First-principles data

tin zirconium selenide (SnZrSe4) (No. 82) by GLLB-SC → electron effective mass 0.62 mₑ
titanium oxide (TiO2) (No. 137) by PBEsol+U → electron effective mass 0.79 mₑ [lab value: TiO2 (anatase, I41/amd): electron mass = 1 m_e (smallest effective mass, slightly oxygen-deficient)]
potassium tantalum niobium oxide (K3TaNb2O9) (No. 99), under +4.5% shear between [110] and [001] by PBEsol (remark: doubtful: the cells may differ in a second way, such as a distortion that only some of them made, so their differences needn't come from the stated change) → electron effective mass 0.54 mₑ
tin magnesium oxide (Sn5MgO6) (No. 99) by rev-vdW-DF2 → electron effective mass 0.40 mₑ
scandium indium oxide (ScIn3O6) (No. 146), -0.8% biaxial strain parallel to (0001) by PBEsol → electron effective mass 0.26 mₑ
Hf3N2O3 (No. 63), under uniaxial strain of +2.25% in the [001] direction, other dimensions fixed by rev-vdW-DF2 → electron effective mass 0.92 mₑ
GeO8Si3 (No. 12) by r²SCAN+D3(BJ) → electron effective mass 0.47 mₑ
LuNbO4 (P21) by SCAN → electron effective mass 1.97 mₑ
platinum phosphide (PtP2) (No. 15) by r²SCAN (remark: doubtful: the gap is so narrow that the bands may be inverted) → electron effective mass 0.10 mₑ
barium strontium hafnium oxide (BaSr2Hf3O9) (No. 123) by AM05 → electron effective mass 0.45 mₑ
cubic Cl3CsSn (No. 221) by MS2 → electron effective mass 0.18 mₑ
O3-NaCoO2 (R-3m) by TASK (remark: doubtful: the result may have an error that comes from the set-up or the analysis) → electron effective mass 1.47 mₑ
B4N3P (No. 25) by PBE+D3(BJ) → electron effective mass 0.31 mₑ
sodium silver bromide (NaAgBr2) (No. 123) by PBEsol → electron effective mass 0.22 mₑ
GeSSe (No. 24) by PBE → electron effective mass 0.79 mₑ
Br4Si (No. 14), external pressure of 1 GPa by r²SCAN → electron effective mass 0.66 mₑ